Simulation summary

When Cs2LiVO4 in No. 36 is calculated with r2SCAN meta-GGA, the frequency of the highest polar LO mode is 887 cm⁻¹. When Li2ZnSnS4 in Pc is calculated with r2SCAN meta-GGA, the frequency of the highest polar LO mode is 421 cm⁻¹. When La2SiO4(CN2) in No. 2 is calculated with r2SCAN meta-GGA, the frequency of the highest polar LO mode is 2121 cm⁻¹. When NiMn2(PO4)3 in No. 5 is calculated with r2SCAN+U and HSE06, the frequency of the highest polar LO mode is 1294 cm⁻¹. We ran r2SCAN+U and HSE06 on CoW(PO4)2 in No. 11 and found that its frequency of the highest polar LO mode is 1285 cm⁻¹. We ran r2SCAN+U and HSE06 on FeTaO4 in No. 13 and found that its frequency of the highest polar LO mode is 828 cm⁻¹. We ran r2SCAN meta-GGA on K2SeO4 in Pnma (remark: has imaginary modes) and found that its frequency of the highest polar LO mode is 928 cm⁻¹. We ran r2SCAN and HSE06 on Eu2SiO3Cl2 in I4/m and found that its frequency of the highest polar LO mode is 1064 cm⁻¹. When Ca2MgN2 in P21/c is calculated with r2SCAN meta-GGA, the frequency of the highest polar LO mode is 598 cm⁻¹. We ran r2SCAN and r2SCAN+rVV10 on ordered BaSe0.8S0.2 in No. 71 and found that its frequency of the highest polar LO mode is 218 cm⁻¹. When TlTeF5 in Pnma is calculated with r2SCAN and r2SCAN+rVV10, the frequency of the highest polar LO mode is 598 cm⁻¹. When In2CrF8 in C2/m is calculated with r2SCAN+U and HSE06, the frequency of the highest polar LO mode is 675 cm⁻¹. When InAlS3 in No. 36 is calculated with r2SCAN and r2SCAN+rVV10, the frequency of the highest polar LO mode is 524 cm⁻¹. We ran r2SCAN meta-GGA on Y4GeO8 in Pnma and found that its frequency of the highest polar LO mode is 779 cm⁻¹. When Lu3Y5O12 in No. 1 is calculated with r2SCAN meta-GGA, the frequency of the highest polar LO mode is 622 cm⁻¹. We ran r2SCAN+U and HSE06 on MgCoMnO4 in No. 10 and found that its frequency of the highest polar LO mode is 704 cm⁻¹. We ran r2SCAN meta-GGA on SrCaAs2O7 in No. 2 and found that its frequency of the highest polar LO mode is 954 cm⁻¹. When CuAsP in No. 14 is calculated with r2SCAN meta-GGA, the frequency of the highest polar LO mode is 365 cm⁻¹. We ran r2SCAN and r2SCAN+rVV10 on AuInTe2 in No. 121 and found that its frequency of the highest polar LO mode is 195 cm⁻¹. When AgCu2NbSe4 in No. 111 is calculated with r2SCAN and r2SCAN+rVV10, the frequency of the highest polar LO mode is 313 cm⁻¹. When YAlGeO5 in No. 55 is calculated with r2SCAN meta-GGA, the frequency of the highest polar LO mode is 861 cm⁻¹. Experiment gives MgTe (phase not stated) a zone-centre LO phonon of 292 cm⁻¹ (300 K, Raman spectroscopy). When NaCl-type MgTe is calculated with r2SCAN and r2SCAN+rVV10, the frequency of the highest polar LO mode is 258 cm⁻¹. When CaAgInF6 in P42nm is calculated with r2SCAN meta-GGA, the frequency of the highest polar LO mode is 522 cm⁻¹. We ran r2SCAN and r2SCAN+rVV10 on K2PdP2 in Cmcm and found that its frequency of the highest polar LO mode is 468 cm⁻¹.